HSE06 predicts that 8H-ZnS [P63mc] (+0.8% biaxial strain in the (11-20) plane) has a calculated band gap of 3.31 eV. Experiment gives unstrained ZnS (8H, P63mc) a band gap of 3.83 eV.